Simulation summary

When Tm₂Fe₁₇C₃ (space group R3̄m) is calculated with r2SCAN meta-GGA, the K_0 is 156 GPa.
When NaCu4O(PO4)2Cl (space group P21/c) is calculated with r2SCAN+U, the K_0 is 105 GPa.
When LaInO (space group P4/nmm) is calculated with r2SCAN meta-GGA, the K_0 is 62 GPa.
When Nd₂Zn₆Ge₃ (space group P6̄2m) is calculated with r2SCAN meta-GGA, the K_0 is 86 GPa.
When Ca₂YW₂O₈(AsO₄) (space group I4₁/a) is calculated with r2SCAN+rVV10, the K_0 is 117 GPa.
We ran r2SCAN+rVV10 on InSiS (space group R3̄m) and found that its K_0 is 41 GPa.
We ran r2SCAN+rVV10 on Cu2As (space group P4/nmm) and found that its K_0 is 126 GPa.
When In₂AlP₃ (space group I4̄m2) is calculated with r2SCAN+rVV10, the K_0 is 77 GPa.
We ran r2SCAN+rVV10 on Na₂[B(OH)₄]Cl (space group P4/nmm) and found that its K_0 is 40 GPa.
When Cs₂HgAsI₆ (space group Fm3̄m) is calculated with r2SCAN+rVV10, the K_0 is 23 GPa.
We ran r2SCAN+rVV10 on Sc₂SnO₂ (space group I4/mmm) and found that its K_0 is 83 GPa.
When Dy₃CS₂ (space group C2/m) is calculated with r2SCAN meta-GGA, the K_0 is 109 GPa.
When CsAs2Te4 (space group P1) is calculated with r2SCAN+rVV10, the K_0 is 14 GPa.
We ran r2SCAN meta-GGA on rhombohedral DyOF and found that its K_0 is 154 GPa.
When HfNi₄Pd (space group F4̄3m) is calculated with r2SCAN meta-GGA, the K_0 is 209 GPa.
We ran r2SCAN+rVV10 on BaSrSm₄O₈ (space group Pmc2₁) and found that its K_0 is 105 GPa.
We ran r2SCAN meta-GGA on CaScBi (space group P4/nmm) and found that its K_0 is 46 GPa.
When CuRhSnS₄ (space group Imma) is calculated with r2SCAN meta-GGA, the K_0 is 96 GPa.
When La4Rh3Au (space group Pmm2) is calculated with r2SCAN meta-GGA, the K_0 is 79 GPa.
We ran r2SCAN meta-GGA on CoPt₃ (space group Pm3̄m) and found that its K_0 is 243 GPa.
We ran r2SCAN+rVV10 on Rh₂InGe (space group P2₁/c) and found that its K_0 is 133 GPa.
When HfZr₃O (space group C2/m) is calculated with r2SCAN meta-GGA, the K_0 is 130 GPa.
We ran r2SCAN meta-GGA on Ni₃In₄ (space group C2/m) and found that its K_0 is 89 GPa.
When BaSrMo₂O₆ (space group Fm3̄m) is calculated with r2SCAN meta-GGA, the K_0 is 188 GPa.
When TlEr3Te2 (space group C2/m) is calculated with r2SCAN+rVV10, the K_0 is 61 GPa.
When La3GaOS5 (space group Pnma) is calculated with r2SCAN meta-GGA, the K_0 is 76 GPa.
We ran DFT-LDA on PdGeSe (space group P2₁3) and found that its K_0 is 126 GPa.
We ran r2SCAN meta-GGA on TaCuAl (space group Amm2) and found that its K_0 is 184 GPa.
We ran r2SCAN+rVV10 on Cu₂BeSiTe₄ (space group I4̄) and found that its K_0 is 62 GPa.
We ran r2SCAN meta-GGA on Er₂Pd₃In (space group P3̄m1) and found that its K_0 is 111 GPa.
When MgZr(BO₃)₂ (space group R3̄) is calculated with r2SCAN meta-GGA, the K_0 is 149 GPa.
We ran r2SCAN+rVV10 on CaZrV2O8 (space group I-4m2) and found that its K_0 is 152 GPa.